Calculated properties

## SiH$_{3}$(NiPr$_{2}$) adsorbed on fluorinated bixbyite In$_{2}$O$_{3}$(111) with 3.4 bridging F per nm², not dissociated, surface concentration 0.56E14 cm-2
r2SCAN+rVV10 results
remark: not checked against measurements; at best metastable, as a reacted form is lower in r2SCAN+rVV10; a bond of the surface opens
adsorption energy (negative if bound): -1.14 eV

## β-Si3N4(0001) with 6.0 F and 6.0 NH per nm², etch step (*N)SiF3 + H2O(g) → *NH + SiF3(OH)(g) (H2O breaking the last Si-N back bond; once the site has reacted with 2 HF), 1.50 nm² cell
HSE06-D3(BJ)//r2SCAN+rVV10 results
remark: one edge is a state of the slab's back
calculated gap of the thin slab with its surface states (before the step): 4.99 eV
highest occupied level of the slab (before the step, relative to vacuum): -7.04 eV
lowest unoccupied level of the slab (before the step, relative to vacuum): -2.06 eV
calculated gap of the thin slab with its surface states (at the transition state): 5.02 eV
calculated gap of the thin slab with its surface states (after the step, with any gaseous product gone): 5.03 eV
highest occupied level of the slab (after the step, with any gaseous product gone, relative to vacuum): -6.72 eV

## H-terminated Si(110) (one H per surface Si atom), etch step (*Si)(*SiH)2SiBr + HBr(g) → (*SiH)2SiBr2 + *SiH (HBr breaking the Si-Si back bond), simulation cell of 1.25 nm²
r2SCAN+rVV10 results
remark: its k-points omit Γ, so the gap may be too wide
calculated gap of the thin slab with its surface states (before the step): 2.08 eV
calculated gap of the thin slab with its surface states (at the transition state): 1.53 eV
calculated gap of the thin slab with its surface states (with the products adsorbed): 2.11 eV

## germanium (Fd$\bar{3}$m), Ge-site Pd at a perfect (undissociated) screw dislocation, Burgers vector 1/2⟨110⟩, line along ⟨110⟩, core structure: glide set, reconstructed with a double period, one defect per 16.1 Å of line
DFT (r2SCAN) results
remark: this method missed its lab check in Si; the clean dislocation would itself be charged
binding energy to the dislocation (positive if they attract, charge 0): 1.36 eV